Computed values

crystal, space group, case, theory, lowest Γ-point phonon frequency excluding acoustic modes (imaginary reported as negative) [cm-1]
Y2S3, P-3m1, -, r²SCAN, 91.33
CaMg2Ag2, I4/mmm, "biaxially strained by +2% in the (100) plane, cell otherwise fixed", GGA-PBEsol, 77.97